DFT results

[r2SCAN+rVV10] slab of Si(110) whose top-layer atoms are each capped with one H, etch step (*Si)(*SiH)2SiH → the surface without it + SiH2(g) (SiH2 leaving, with its neighbour's H), 1.25 nm² cell (remark: a structure isn't fully relaxed; the saddle covers only part of the step): dipole change Δμ per cell along the outward surface normal (TS minus starting surface) = -0.05 e Å, Hirshfeld charge on the reacting H atom at the transition state = -0.06 e